Computed values

Task: estimate the r2SCAN meta-GGA result for EuAsO2I (#11).
Answer: m*_DOS (electrons) 2.8 mₑ, effective DOS N_c (T = 300 K) 1.2e+20 cm⁻³, energy distance to the next-lowest conduction band with the same spin orientation 0.50 eV, opposite-spin CB edge relative to the overall CB minimum 0.02 eV, density of states effective mass of holes 23 mₑ and effective DOS N_v (T = 300 K) 2.8e+21 cm⁻³

Q: What does r2SCAN meta-GGA give for LuAg2NaF8 (#97)?
A: The m*_DOS (electrons) is 38 mₑ, the effective DOS N_c (T = 300 K) is 5.9e+21 cm⁻³, the energy distance to the next-lowest conduction band with the same spin orientation is 0.00 eV, the density of states effective mass of holes is 38 mₑ, the effective DOS N_v (T = 300 K) is 6e+21 cm⁻³ and the separation of the two highest valence bands in the VBM spin channel is 0.00 eV.

Task: estimate the r²SCAN+U result for CrInCdO4 (#74).
Answer: m*_DOS (electrons) 0.31 mₑ, effective DOS N_c (T = 300 K) 4.3e+18 cm⁻³, energy distance to the next-lowest conduction band with the same spin orientation 0.75 eV, hole mass 3.7 mₑ, density of states effective mass of holes 6.4 mₑ and effective DOS N_v (T = 300 K) 4.1e+20 cm⁻³

Q: What does r²SCAN+U give for FePbLi4O6 (#5)?
A: The m*_DOS (electrons) is 4.6 mₑ, the effective DOS N_c (T = 300 K) is 2.4e+20 cm⁻³, the energy distance to the next-lowest conduction band with the same spin orientation is 1.25 eV, the hole mass is 4.0 mₑ, the density of states effective mass of holes is 4.4 mₑ and the effective DOS N_v (T = 300 K) is 2.4e+20 cm⁻³.